Within r²SCAN, Sr4Se3 (space group Pm-3m, no. 221) is found to have an atomic volume of 35.0 Å^3/atom. Within HSEsol, Al5As3S3 (space group Cm) (remark: without LO-TO splitting) is found to have a highest-frequency Γ mode without LO–TO splitting of 436 cm⁻¹.